Simulation summary

| Compound | Case | Method | Remark | Isotropic ¹⁷O hyperfine coupling [MHz] | Principal ¹⁷O hyperfine value (smallest in size) [MHz] | Principal ¹⁷O hyperfine value (middle in size) [MHz] | Principal ¹⁷O hyperfine value (largest in size) [MHz] |
|---|---|---|---|---|---|---|---|
| gallium zinc oxide (amorphous, 1 Ga per 1 Zn) | O atom (neighbours Ga at 1.90 Å (which has 3 O), Zn at 1.98 Å (4 O), Zn at 2.08 Å (4 O), Zn at 2.09 Å (4 O); 3.1 Å from the defect) at an O vacancy (charge +1; the missing O was bonded to 2 Ga and 2 Zn; nearest metals Ga at 1.8 Å, Ga at 1.8 Å, Zn at 2.3 Å, Zn at 2.4 Å and Zn at 3.5 Å) | r²SCAN | not checked against measurements; a learned potential made the glass; this form is never the stable one in HSE06 | -59.5 | -49.4 | -49.7 | -79.3 |
| amorphous 2:2:1 indium-gallium-zinc oxide | O atom (neighbours Ga at 1.83 Å (which has 4 O), In at 2.20 Å (6 O), In at 2.27 Å (6 O); H at 2.10 Å; 2.1 Å from the defect) at interstitial H (charge 0; as H on metal; nearest metals In at 2.3 Å, Ga at 2.3 Å, In at 2.4 Å, Ga at 2.4 Å and Ga at 2.9 Å) | r²SCAN | a learned potential made the glass; this form is never the stable one in HSE06 | -63.0 | -42.0 | -42.0 | -104 |
| amorphous 4:1:1 indium-gallium-zinc oxide | O atom (neighbours Zn at 1.94 Å (which has 4 O), Zn at 2.00 Å (4 O), Zn at 2.16 Å (5 O), In at 2.18 Å (6 O); H at 2.21 Å; 2.21 Å from the defect) with the most spin in its sphere at interstitial H (charge 0; as H on metal; nearest metals Zn at 1.7 Å, In at 2.7 Å, In at 2.7 Å, In at 2.8 Å and In at 3.0 Å) | LAK on r2SCAN geometries | a learned potential made the glass; this form is never the stable one in HSE06 | -62.0 | -17.0 | -18.0 | -152 |
| low-density non-crystalline InGaZnO$_4$ (mass density 4.75 g/cm³) | O atom (neighbours Ga at 1.87 Å (which has 4 O), In at 2.14 Å (5 O), In at 2.20 Å (4 O); 3.39 Å from the defect) at an O vacancy holding one H (charge 0; as H on metal; the missing O was bonded to 1 In, 1 Ga and 1 Zn; nearest metals Zn at 1.7 Å, Ga at 1.9 Å, In at 2.8 Å, Ga at 3.2 Å and Zn at 3.7 Å) | r²SCAN | not checked against measurements; a learned potential made the glass; it may ionize in a larger cell; this form is never the stable one in HSE06 | -84.0 | -77.0 | -78.0 | -97.0 |
| amorphous In-Zn oxide (In:Zn = 1:3) | O atom (neighbours Zn at 2.01 Å (which has 4 O), Zn at 2.03 Å (4 O), In at 2.20 Å (5 O), In at 2.32 Å (6 O); 3.14 Å from the defect) at an O vacancy (charge +1; the missing O was bonded to 4 Zn; nearest metals Zn at 1.9 Å, Zn at 2.1 Å, Zn at 2.3 Å, Zn at 2.4 Å and Zn at 3.4 Å) | LAK on r2SCAN geometries | not checked against measurements; a learned potential made the glass; the structure isn't a minimum in HSE06; it may ionize in a larger cell; this form is never the stable one in HSE06 | -35.4 | -29.6 | -29.6 | -46.9 |
| indium zinc oxide (amorphous, 1 In per 5 Zn) | O atom (neighbours Zn at 2.01 Å (which has 4 O), Zn at 2.02 Å (4 O), In at 2.06 Å (4 O), Zn at 2.07 Å (4 O); 2.97 Å from the defect) at an O vacancy (charge +1; the missing O was bonded to 2 In and 2 Zn; nearest metals Zn at 2.0 Å, In at 2.3 Å, Zn at 2.5 Å, In at 2.9 Å and Zn at 3.3 Å) | HSE06 on r2SCAN geometries | not checked against measurements; a learned potential made the glass; it may ionize in a larger cell; this form is never the stable one in HSE06 | -96.0 | -83.0 | -83.0 | -122 |
| amorphous 2:1:3 indium-gallium-zinc oxide | O atom (neighbours In at 2.05 Å (which has 3 O), In at 2.14 Å (5 O), In at 2.18 Å (6 O); 3.24 Å from the defect) at an O vacancy (charge +1; the missing O was bonded to 2 In and 2 Zn; nearest metals In at 1.9 Å, Zn at 2.1 Å, In at 2.4 Å, Zn at 2.5 Å and Zn at 3.5 Å) | r²SCAN | not checked against measurements; a learned potential made the glass; this form is never the stable one in HSE06 | -37.0 | -25.9 | -26.1 | -59.0 |
| gallium zinc oxide (amorphous, 2 Ga per 1 Zn) | O atom (neighbours Ga at 1.81 Å (which has 4 O), Zn at 1.88 Å (4 O), Ga at 1.88 Å (3 O); 2.51 Å from the defect) at an O vacancy holding one H (charge 0; as H on metal; the missing O was bonded to 2 Ga and 2 Zn; nearest metals Ga at 1.9 Å, Zn at 2.1 Å, Ga at 2.1 Å, Zn at 3.2 Å and Ga at 3.2 Å) | LAK on r2SCAN geometries | not checked against measurements; a learned potential made the glass; this form is never the stable one in HSE06 | -23.8 | -16.8 | -17.0 | -37.6 |
| indium zinc oxide (amorphous, 1 In per 2 Zn) | O atom (neighbours Zn at 1.92 Å (which has 4 O), Zn at 1.99 Å (4 O), Zn at 2.11 Å (4 O), In at 2.12 Å (4 O); 2.94 Å from the defect) at an O vacancy (charge +1; the missing O was bonded to 1 In and 3 Zn; nearest metals In at 2.2 Å, Zn at 2.4 Å, Zn at 2.5 Å, Zn at 2.6 Å and Zn at 3.3 Å) | HSE06 on r2SCAN geometries | not checked against measurements; a learned potential made the glass; the structure isn't a minimum in HSE06; it may ionize in a larger cell; this form is never the stable one in HSE06 | -65.4 | -50.4 | -50.8 | -95.0 |
| amorphous 2:3:1 indium-gallium-zinc oxide | O atom (neighbours Ga at 1.86 Å (which has 4 O), In at 2.13 Å (6 O), In at 2.18 Å (5 O); 3.17 Å from the defect) at an O vacancy (charge +1; the missing O was bonded to 1 In, 2 Ga and 1 Zn; nearest metals Ga at 1.8 Å, Ga at 2.3 Å, In at 2.3 Å, Zn at 2.8 Å and Ga at 3.4 Å) | r²SCAN | not checked against measurements; a learned potential made the glass; this form is never the stable one in HSE06 | -25.8 | -16.1 | -16.1 | -45.4 |
| amorphous In-Ga-Zn oxide (In:Ga:Zn = 3:2:1) | O atom (neighbours Ga at 1.87 Å (which has 3 O), Ga at 1.87 Å (4 O), Zn at 1.93 Å (4 O); 3.17 Å from the defect) at an O vacancy (charge +1; the missing O was bonded to 1 In, 1 Ga and 1 Zn; nearest metals Ga at 1.9 Å, Zn at 2.5 Å, In at 2.6 Å, In at 3.1 Å and Ga at 3.4 Å) | HSE06 on r2SCAN geometries | not checked against measurements; a learned potential made the glass; it may ionize in a larger cell; this form is never the stable one in HSE06 | -58.4 | -49.4 | -49.8 | -75.8 |
| indium zinc oxide (amorphous, 1 In per 1 Zn) | O atom (neighbours Zn at 1.93 Å (which has 3 O), In at 2.06 Å (5 O), Zn at 2.08 Å (4 O); 2.64 Å from the defect) at an O vacancy (charge +1; the missing O was bonded to 3 In and 1 Zn; nearest metals Zn at 1.8 Å, In at 2.1 Å, In at 2.1 Å, In at 2.9 Å and In at 3.1 Å) | HSE06 on r2SCAN geometries | not checked against measurements; a learned potential made the glass; it may ionize in a larger cell; this form is never the stable one in HSE06 | -28.9 | -15.1 | -15.5 | -55.9 |